Computed values

TASK run on Si replacing C near the SiO2/4H-SiC interfaces on both polar faces (model 3), distance 3.0 Å into the 4H-SiC layer from interface 2, 4H-SiC C-face (000-1) / SiO2, site with 4 bonds to Si (remark: one site in one model; the same calculation in HSE06 missed its lab check) finished: effective U for charge state +1 = 0.56 eV, effective U for charge state 0 = 2.83 eV